Crystal	Space group	Case	Method	Remark	Formation energy E_f [eV]
Zn4PtMg5	P4/mmm	neutral Zn vacancy (V_{Zn}) (8-fold site), 40-atom cell, from the pure elements	DFT (r2SCAN)	-	0.4
Ta2BP	P63/mmc	neutral Ta vacancy (V_{Ta}), 32-atom cell, from the pure elements	r²SCAN-L	doubtful: it includes the strain energy of another functional's geometry	5.3
Ga3AlSe4	P63mc	neutral Al vacancy, 48-atom cell, from the pure elements	HSE06+D3(BJ)	doubtful: it includes the strain energy of another functional's geometry	3.8
CaIr2Sn2	P4/nmm	neutral Sn-on-Ir antisite (5-fold site), 30-atom cell, from the pure elements	optB86b-vdW	doubtful: it includes the strain energy of another functional's geometry	1.1
ordered YTe0.5Se0.5	R3m	neutral antisite Te on the Se sublattice (Te_{Se}), 28-atom cell, from the pure elements	hybrid DFT (HSE06)	doubtful: it includes the strain energy of another functional's geometry	1.2
W3Mo3RuIr	R3	neutral Ru-on-Ir antisite, 32-atom cell, from the pure elements	DFT (PBEsol)	-	0.5
Fe4AlSi3	P4/mmm	neutral Si vacancy (site 2 of 3), 32-atom cell, from the pure elements	DFT (r2SCAN)	-	4.2
WCo2Si3	P-4m2	neutral W vacancy (V_{W}), 24-atom cell, from the pure elements	DFT (r2SCAN)	-	2.2